Calculated properties

Compound, Symmetry, Method, Remark, Result
monoclinic Co2Zr2Sc3, C2/m, PBEsol, without LO-TO splitting, highest phonon wavenumber at q = 0 (without LO–TO splitting) 250 1/cm
SrPtZn, Pnma, HSE06, -, calculated energy gap 0.0 eV